Crystal; Symmetry; System; Functional; Remark; ¹⁷⁷Hf HFC principal value Aii (lowest in magnitude) [MHz]; Hafnium-177 hyperfine interaction tensor eigenvalue with the middle absolute value [MHz]; ¹⁷⁷Hf principal hyperfine coupling constant (largest in magnitude) [MHz]
hafnium oxide (HfO2); Pca21; F-for-O substitution complexed with a C-for-O substitution, charge +2, spin 1/2, on the O site with 3 Hf at a mean 2.10 Å and the O site with 3 Hf at a mean 2.10 Å, about C1 symmetry, nucleus: Hf with 6 O at 2.04 to 2.26 Å and 1 C at 2.47 Å, 2.47 Å from the atom with the most spin; HSE; "the electron may be partly the host's own; the isotropic part lacks core polarization"; 93.4; 94.3; 120